Calculated properties

formula  space group  system  functional  remark  result
potassium hexafluoronickelate(IV) (K2NiF6)  Fm-3m  (110)-oriented surface, 8.6 Å film  MACE-MPA-0 (machine-learned potential)  -  surface energy 0.32 J/m²
ordered W0.5Mo0.5STe  P2/m  -  r2SCAN+D3(BJ)  -  hole effective mass (harmonic mean over directions) 0.787 m₀
chalcostibite CuSbS2  Pnma  Ge substituting for S (3-fold site), 1 in 16  HSE  doubtful  substitution energy 2.53 eV
rhombohedral Sb  R-3m  -  rev-vdW-DF2  doubtful  electronic density of states near the Fermi level (within about 0.4 eV) 0.143 states/eV per atom
ordered Mg0.75Hg0.25S  Cmmm  P_S (next to 2 Hg and 4 Mg), 1 in 16  r2SCAN+D4  doubtful: the moment doesn't fit the electron count, so bands are partly filled on this k-mesh  M_tot per cell 0.556 μ_B; maximum site-projected spin moment 0.119 μ_B
ordered Cd0.875Zn0.125S  Imm2  Hg_Cd (site 3 of 4), 1 in 14  GGA-PBEsol  -  calculated highest occupied to lowest unoccupied eigenvalue gap 0.100 eV
ScAu3(100) slab  Pmmn  9.6 Å film  HSE  doubtful: it includes the strain energy of another functional's geometry  surface energy 1.12 J/m²
Cu3AsSe4  I-42m  Mo substituting for As, 1 in 4  HSE  -  electronic density of states near the Fermi level (within about 0.4 eV) 0.141 states/eV per atom